Computed values

We ran PBEsol+SOC on intermetallic CrMn2Ni (P4/mmm) (remark: doubtful) and found that its near-Fermi-level density of states (DOS, window half-width ≈ 0.2 eV) is 0.910 states/eV per atom, its max. atomic spin moment m_s is 3.155 Bohr magnetons and its maximum absolute site-resolved orbital moment m_orb is 0.052 Bohr magnetons.
We ran GW (G0W0@r²SCAN) on H2InI5 (P1) and found that its theoretical energy gap is 4.29 eV.
We ran AM05 on the potassium silver antimonide KAg2Sb (Fm-3m) (fixed KNa2Sb cell) and found that its near-Fermi-level density of states (DOS, window half-width ≈ 0.2 eV) is 0.219 states/eV per atom and its mean carrier speed at the Fermi energy is 5.815 10⁵ m/s.
We ran r²SCAN on Li2ZnSiS4 (I-4) and found that its static k value is 7.1.